Calculations on Br-covered Rh(111) at a coverage of 4.0 Br atoms/nm², starting from the clean surface (A = 0.75 nm² per surface cell) with r2SCAN+rVV10 (remark: r2SCAN+rVV10's magnetism here may be an artefact) yield a broken back-bond count per simulation cell of 0.

With r2SCAN+rVV10, we obtain for H-passivated Ge(111) (one H per top Ge atom) in which 4.8 H/nm² have been swapped for F (A = 1.25 nm² per surface cell) a broken back-bond count per simulation cell of 0.